Computed values

crystal	case	method	remark	result
In-Ga-Zn oxide (amorphous, 10:1:1 metal atomic ratio)	O atom (bonded to 3 In; 2.72 Å from the defect) at an O vacancy holding one H (charge -1; as H on metal; the missing O was bonded to 4 In; nearest metals In at 1.7 Å, In at 1.9 Å, In at 2.6 Å, In at 2.6 Å and In at 4.0 Å)	DFT-r2SCAN	not checked against measurements; a learned potential made the glass; it may ionize in a larger cell; metals trap two of the electrons, and in HSE06 such forms are almost never as stable as charge +1; without the cell's charged background, about 0.2 eV higher per unit of positive charge; with the core hole its sign may differ	O 1s binding energy shift without final-state effects, relative to the O average in the defect-free film -0.19 eV; defect-induced initial-state shift in the O 1s binding energy of the same atom -0.29 eV
the reaction TiCpCl3* → TiCl3* + (Cp)* on Al-terminated γ-TiAl(110) precovered with 19.0 Ti per nm²	1.37 nm² cell	r²SCAN+rVV10//rev-vdW-DF2	the same calculation in rev-vdW-DF2 missed its lab check on clean surfaces' barriers; the surface itself rearranges; the layer rearranges into a lower form than its reference; an adsorbed state may be short-lived; it may split as it lands; the barrier may be far too high, as the path may not begin at the reactant's lowest pose; the path may rise further; only an estimate, as no saddle converged; the slab's lower magnetic state isn't used	activation energy (E_a) relative to the adsorbed reactant state 0.79 eV
Y adatom on bare InP(110)	-	HSE06+D3(BJ)//r²SCAN+rVV10	the same calculation in r2SCAN+rVV10 missed its lab check on metal adatoms; the adatom is metastable, as it's lower once it enters or rearranges the surface; it lies within the top layers, so is no ordinary adatom	adsorption energy relative to the free atom (negative = bound) -4.847 eV
α-cristobalite SiO₂(101) surface with 4.9 single silanol groups per nm²	C atom (in C2H6ClO3Si; bonded to 3 H and Si) of the adsorbed product of the step O-SiMe2Cl* + O3 → O-SiMeCl(OOOMe)* (earlier: SiMe2Cl2 binds at O-H and loses Cl as HCl), adsorbate coverage of 0.61 per nm²	r²SCAN ΔSCF on r²SCAN+rVV10 geometries	not checked against measurements; the product may have lower forms	core-level C 1s binding-energy shift (relative to C bonded to 3 H and Si in gaseous SiMe2Cl2) -0.42 eV; initial-state part of the C 1s shift (relative to C bonded to 3 H and Si in gaseous SiMe2Cl2) 0.17 eV; final-state (screening) part of the C 1s shift (relative to C bonded to 3 H and Si in gaseous SiMe2Cl2) -0.59 eV